| compound | space group | theory | volume [Å³ per atom] |
|---|---|---|---|
| Ir2ZnAl | I4/mmm | PET-OMat-S (machine-learned potential) | 13.8 |
| Cd1 Mg4 O5 | I-4m2 | DFT-PBEsol | 12.7 |
| As4 Ge1 K3 Rb1 Sn1 | P1 | vdW-DF2 | 36.0 |
| Be1 Cd2 Te3 | Cmc21 | PET-OMat-S+D3(BJ) (machine-learned potential) | 29.6 |